compound; symmetry; system; theory; formation enthalpy [eV/atom]; lab value
Er4Ni3Ge; Pmm2; -; r²SCAN; -0.6; -
10H-zinc sulphide; -; -; r²SCAN; -1.0; ZnS (phase not stated): formation enthalpy = -206 kJ/mol (298 K)
TlSe-type GaInSe2; I4/mcm; -; r²SCAN+rVV10; -0.6; -
V3FeZn2O11; P-1; -; HSE; -2.1; -
NaAg7Al8O16; P1; -; r²SCANh; -2.2; -
Ga2La5; C2/c; no spin; r²SCAN; -0.4; -
LaBN2; P-1; -; r²SCAN+rVV10; -1.6; -
InZn2Mg; P4/mmm; no spin; r²SCAN+rVV10; 0.0; -
CdAgF6; P-1; -; r²SCAN+rVV10; -1.5; -
Ge2Se3; R-3m; -; r²SCAN+rVV10; -0.2; -
Sb6O8S; R-3; -; HSE; -1.1; -
GaPd2La2; Immm; -; r²SCAN; -0.8; -
InCu4Mn; P63mc; -; r²SCAN; -0.1; -
Sn15TiO32; Fmmm; -; B3LYP; -1.8; -
YbIrSb; Pnma; -; r²SCAN; -0.9; -
InCu2BTe4; I-4; -; r²SCAN; -0.1; -